## GeSn2 in P3m1, #156, +1.5% uniaxial strain along [0001]
PBEsol results
mean density of states in a window of roughly ±0.4 eV centred on EF: 0.161 states/eV per atom
strain energy: 1.706 meV atom⁻¹
σ_uniaxial (tensile > 0): 1.051 GPa

## LaAg4 in I4/mmm
HSEsol results
mean density of states in a window of roughly ±0.4 eV centred on EF: 0.377 states/eV per atom
highest Gamma-point phonon wavenumber of the calculated cell: 199.6 1/cm

## Ta2VFe3 in R-3m
r²SCAN+SOC results
remark: doubtful
mean density of states in a window of roughly ±0.4 eV centred on EF: 0.830 states/eV per atom
largest atomic spin magnetic moment: 2.262 μB
max. abs. orbital moment on a single atom: 0.064 μB

## C6HfNb3Si2 in P3m1, #156
optB88-vdW results
mean density of states in a window of roughly ±0.4 eV centred on EF: 0.412 states/eV per atom

## CNb2Se2 in C2/m, #12
r²SCAN+D3(BJ) results
mean density of states in a window of roughly ±0.4 eV centred on EF: 0.233 states/eV per atom

## Hg2Se5Sn4Te in P3m1, #156
SCAN results
mean density of states in a window of roughly ±0.4 eV centred on EF: 0.364 states/eV per atom

## Co4NbTa4W2Zr in Amm2, #38, -0.75% biaxial strain in the (001) plane
PBEsol results
mean density of states in a window of roughly ±0.4 eV centred on EF: 0.935 states/eV per atom
strain energy: 1.671 meV atom⁻¹
⟨σ∥⟩ (tension positive): -2.329 GPa

## Co2Ni2SnY in Cmmm, #65
rVV10 results
mean density of states in a window of roughly ±0.4 eV centred on EF: 1.300 states/eV per atom
DOS spin polarization near EF: -39.15 %
largest atomic spin magnetic moment: 0.925 μB